Computed values

We ran r2SCAN+rVV10 on a surface Si atom (bonded to 4 Ni and Si, and to Ti and I of the adsorbate; level with the adsorbate-free surface's top heavy atom) beside intact adsorbed TiI4 on bare (010) surface of NiSi (space group Pnma, b < a and b < c) (coverage 0.89 × 10¹⁴ cm⁻²) (remark: the thin slab distorts; the surface is metastable, as it has a lower form; partly dissociated, with a bond stretched by over 18%; at best metastable, as a reacted form is lower) and found that its minimum Si–Ni bond length is 2.26 Å, its Si-Ni bond length (max) is 2.44 Å, its bonded Si–Si distance is 2.44 Å, its length of the Si-Ti bond to the adsorbed species is 2.65 Å and its length of the Si-I bond to the adsorbed species is 2.75 Å.